Calculated properties

At the PBEsol level, rhombohedral NiPd [R-3m, No. 166] shows a net magnetic moment μ of 0.49 μB/atom.
At the vdW-DF-cx level, La2RuVO6 [P4/mmm] shows a net magnetic moment μ of 0.11 μB/atom.
According to PBE+U, tetragonal Gd3In4Si [I4/mcm, No. 140] has a net magnetic moment μ of 0.00 μB/atom.
At the PBEsol level, Hf2CoNi3Si4 [C222] shows a net magnetic moment μ of 0.08 μB/atom.